First-principles data

1. InGaN2 (P3m1), -0.5% uniaxial strain along [11-20]: PBEsol energy relative to the unstrained cell 0.215 meV/atom, uniaxial stress, positive in tension -0.982 GPa
2. HfTaSn2S8, freestanding sheet, under an in-plane biaxial strain of +1.5%: PET-OMat-S (machine-learned potential) energy relative to the unstrained cell 4.376 meV/atom, mean in-plane stress, positive in tension 1.161 N/m
3. PtS2 (P-3m1), uniaxial [1-100] strain of +1%: MACE-MPA-0+D3(BJ) (machine-learned potential) (remark: doubtful: it relaxed to a cell whose proportions differ from the given one's by over 8%) energy relative to the unstrained cell 0.739 meV/atom, uniaxial stress, positive in tension 1.321 GPa
4. gamma′-Cu3Al, (010) in-plane biaxial strain of +0.5%: PET-OMat-S (machine-learned potential) energy relative to the unstrained cell 0.375 meV/atom, mean in-plane stress, positive in tension 1.008 GPa
5. PdPtCo2O4 (P2/m), (010) in-plane biaxial strain of +2.25%: PET-MAD-S 1.6 (machine-learned potential) energy relative to the unstrained cell 16.76 meV/atom, mean in-plane stress, positive in tension 11.30 GPa
6. MgZn3O4 (P-4m2), uniaxially strained by +4.5% along [110], zero transverse strain: PBE0+D3(BJ) (remark: doubtful: it includes the strain energy of another functional's geometry) energy relative to the unstrained cell 19.70 meV/atom
7. Sc2SeTe2, freestanding sheet, uniaxial ΔL/L0 = -1.2% along the in-plane direction orthogonal to a shortest lattice vector: MACE-MPA-0 (machine-learned potential) energy relative to the unstrained cell 0.882 meV/atom, uniaxial stress, positive in tension -0.833 N/m
8. MgZnO2 (Cmmm), (001) in-plane biaxial strain of +0.8%: PBE+D3 energy relative to the unstrained cell 0.580 meV/atom, mean in-plane stress, positive in tension 0.888 GPa